DFT results

| Crystal | Space group | Case | Theory | Remark | Result |
|---|---|---|---|---|---|
| rutile tin dioxide | #136 | Tc atom occupying a Sn lattice site, charge +2, spin 1/2, about D2h symmetry, nucleus: Sn with 6 O at 2.04 to 2.14 Å, 3.21 Å from the atom with the most spin, mean of 2 alike | PBEsol on HSE06 geometries | the isotropic part lacks core polarization | isotropic ¹¹⁹Sn hyperfine coupling constant A$_{iso}$ -994 MHz; ¹¹⁹Sn dipolar hyperfine coupling T (A∥ = a$_{iso}$ + 2T) -22.8 MHz |
| a single Mo adatom on Pt(111) under 1.5% of biaxial tension | - | - | transition-state theory on RPBE with PBEsol's prefactor | not checked against measurements | hopping rate per path in the easiest direction at 25 °C 11000 s⁻¹; hopping rate per path in the easiest direction at 100 °C 600000 s⁻¹; hopping rate per path in the easiest direction at 250 °C 5.9e+07 s⁻¹; hopping rate per path in the easiest direction at 400 °C 7.5e+08 s⁻¹ |
| adsorbate-free Cu (100) facet | - | C atom (bonded to O and Mo; one of 4 alike) of intact adsorbed Mo(CO)6, coverage 0.99 × 10¹⁴ cm⁻² | r2SCAN ΔSCF on r2SCAN+rVV10 geometries | its lab check passed, but had no case like this; at best metastable, as a reacted form is lower | C 1s core-level binding energy (CLBE, Fermi-level reference, aligned to one measured peak) 286.17 eV |
| aqueous cleavage of the Sn-O bond of Sn(OH)3-OGa(OH)2(H2O) (a cluster model of an oxide of In, Ga, Zn or Sn, such as IGZO or ITO) by acid hydrolysis with H3O⁺ | - | reactants plus 3 explicit H2O, etchant conc. 1 M, hydrolysis route | ωB97M-V/C-PCM//B3LYP-D4 | this method missed its lab check; the metal has fewer neighbors than in many solids, so may react far more easily than its film; the metal may hold too few waters; ωB97M-V's barriers on metals are below measured ones; forms with a further bridge, which can be much lower, were left out | activation free energy at 25 °C (largest rise from the reactants or any earlier minimum) 55.2 kJ mol⁻¹; base-10 logarithm of the per-bond Eyring rate in s⁻¹ at 25 °C and an etchant concentration of 1 mol L⁻¹ 3.1 |
| Co(0001) (clean surface) | - | ordered monolayer of the alkyne C12H5F17 (R-C≡CH → RCC* + ½ H2, R = 1H,1H,2H,2H-perfluorodecyl), packing density 2.72 molecules/nm², 1 per supercell | rev-vdW-DF2 | not checked against measurements; uncertain by about 0.2 μB | adsorbate-induced shift in the spin moment of the FM slab -1.8 μB per molecule |
| α-alumina | #167 | interstitial Fe, total magnetic moment 0 μB for q = +2 and 1 μB for q = +1, metastable configuration at q = +1 | HISS | the spin is unsure; a lower electronic state was found; such barriers missed their lab check, and real ones can be far lower | Marcus barrier for electron capture in charge state +2 0.66 eV; nonradiative hole capture barrier in the Marcus approximation, charge state +1 before capture 2.18 eV |
| InP | F-43m | Ga on P's site at the P core of the 90° Shockley partial, Burgers vector 1/6⟨112⟩, line along ⟨110⟩, glide plane (111), core structure: glide set, with the double-period reconstruction, one defect per 16.7 Å of line | r²SCAN | - | d$_{min}$(Ga–X) in bulk, X = any neighboring atom, charge state 0 2.62 Å; Löwdin charge of Ga in the bulk, charge state 0 -0.33 e; m$_{Hirshfeld}$(Ga) in the bulk, q = 0 0.50 μ_B; defect-induced volume change upon relaxation in the bulk, charge 0 8.8 Å³ |
| the aqueous cleavage of the Hf-O bond of Hf(OH)3-OHf(OH)3 (a cluster model of HfO2) by HF2⁻ | - | 3 further explicit waters, etchant at 1 mol/L, a path on which the metal first binds the new group | ωB97M-V/SMD//B3LYP-D4 | this method missed its lab check; includes the metal's uptake of water; the metal may hold too few waters; forms with a further bridge, which can be much lower, were left out | electronic energy of the entrance-channel complex relative to the separated-reactant asymptote -166.9 kJ mol⁻¹; relative electronic energy of TS1 (Hf–F formation and H transfer, separated reactants set to zero) -161.3 kJ mol⁻¹; E$_{elec}$ of the Hf–F bond-forming transition state TS2 relative to the sum of the isolated reactant energies -198.2 kJ mol⁻¹; electronic energy of IM2 (uncleaved, with a new non-water group attached to the metal) relative to the sum of the isolated reactant energies -268.9 kJ mol⁻¹; electronic energy of TS3 (Hf-O bond cleavage) relative to the separated reactants -204.7 kJ mol⁻¹ |